Simulation summary

ZrO2 (polar orthorhombic, No. 29) doped with Y and Nb on 12.5% and 12.5% of the cation sites respectively (stress-free, one quasi-random Zr24Y4Nb4O64 cell, uniform polarization reversal through the tetragonal structure) was studied in r²SCAN+rVV10, where its V/N_cation at the transition state equals 34.34 Å^3 and its calculated E_gap (at the transition state) equals 3.6 eV.

Within r²SCAN+rVV10, charge-compensated La/Ti co-doped polar orthorhombic ZrO2 (Pca2_1) with La on 6.25% and Ti on 3.12% of cation sites and vacancies on 1.56% of O sites (stress-free, one quasi-random Zr29La2TiO63 cell) is found to have a cell volume normalised by the number of cation sites of 34.41 Å^3 and an average polar anion displacement relative to the fluorite structure of 0.270 angstrom.

tetragonal HfO2:Si (P42/nmc, Si at 6.25% of cations) (clamped to the polar phase's (001) plane at +1% biaxial strain, in its own lowest orientation, one quasi-random Hf30Si2O64 cell) was studied in r²SCAN+rVV10 (remark: the tetragonal cell is distorted, and is tetragonal only on average), where its cell volume normalised by the number of cation sites equals 33.48 Å^3 and its half the trace of the in-plane stress tensor (tensile positive) equals 2.6 GPa.

Within r²SCAN+rVV10, polar o-HfO2 with 3.12% of the cations replaced by Ca and 1.56% of the O sites left vacant as compensation ((111) film at 0% biaxial strain, one quasi-random Hf31CaO63 cell, uniform polarization reversal with the polar and spacer layers swapping roles) (remark: another path to the same state is lower) is found to have a V/N_cation at the transition state of 34.72 Å^3 and a calculated E_gap (at the transition state) of 4.3 eV.

Within r²SCAN+rVV10, wurtzite-type AlN with magnesium substituted on 25% and hafnium on 25% of the cation sites (stress-free, one quasi-random Al24Mg12Hf12N48 cell) is found to have a cell volume normalised by the number of cation sites of 23.81 Å^3, a c/a lattice parameter ratio of 1.504 and a mean dimensionless internal parameter, u of 0.3999.

Within r²SCAN+rVV10, wurtzite-type GaN with magnesium substituted on 16.7% and silicon on 16.7% of the cation sites ((0001) film at +2% biaxial strain, one quasi-random Ga32Mg8Si8N48 cell) is found to have a cell volume normalised by the number of cation sites of 22.87 Å^3, a c/a lattice parameter ratio of 1.570, a mean dimensionless internal parameter, u of 0.3832 and a half the trace of the in-plane stress tensor (tensile positive) of 7.7 GPa.

wurtzite-type AlN with indium substituted on 8.33% and lutetium on 8.33% of the cation sites (stress-free, one quasi-random Al40In4Lu4N48 cell) was studied in r²SCAN+rVV10, where its cell volume normalised by the number of cation sites equals 22.35 Å^3, its c/a lattice parameter ratio equals 1.593 and its mean dimensionless internal parameter, u equals 0.3832.

Within r²SCAN+rVV10, wurtzite-type GaN with zinc substituted on 8.33% and zirconium on 8.33% of the cation sites (stress-free, one quasi-random Ga40Zn4Zr4N48 cell) is found to have a cell volume normalised by the number of cation sites of 23.37 Å^3, a c/a lattice parameter ratio of 1.611 and a mean dimensionless internal parameter, u of 0.3800.

polar o-ZrO2 with 3.12% of the cations replaced by Ba and 1.56% of the O sites left vacant as compensation ((111) film at +2% biaxial strain, one quasi-random Zr31BaO63 cell) was studied in r²SCAN+rVV10, where its cell volume normalised by the number of cation sites equals 34.99 Å^3, its average polar anion displacement relative to the fluorite structure equals 0.266 angstrom and its half the trace of the in-plane stress tensor (tensile positive) equals 5.7 GPa.

the antipolar Pbca phase of ZrO2 with Sr substituted on 3.12% of the cation sites and 1.56% of the O sites vacant for charge compensation (clamped to the polar phase's (001) plane at -3% biaxial strain, in its own lowest orientation, one quasi-random Zr31SrO63 cell) was studied in r²SCAN+rVV10, where its cell volume normalised by the number of cation sites equals 33.49 Å^3 and its half the trace of the in-plane stress tensor (tensile positive) equals -3.7 GPa.

Within r²SCAN+rVV10, polar orthorhombic (Pca21) ZrO2 with Ca on 3.12% of the cation sites and Ta on 6.25% of the cation sites (stress-free, one quasi-random Zr29Ta2CaO64 cell, uniform polarization reversal through the tetragonal structure) is found to have a V/N_cation at the transition state of 33.97 Å^3 and a calculated E_gap (at the transition state) of 4.3 eV.

Within r²SCAN+rVV10, polar o-Hf0.5Zr0.5O2 with 3.12% of the cations replaced by Ca and 1.56% of the O sites left vacant as compensation ((001) film at +3% biaxial strain, one quasi-random Zr16Hf15CaO63 cell, uniform polarization reversal with oxygen crossing the cation planes, through Pbcm) is found to have a V/N_cation at the transition state of 33.85 Å^3 and a calculated E_gap (at the transition state) of 3.3 eV.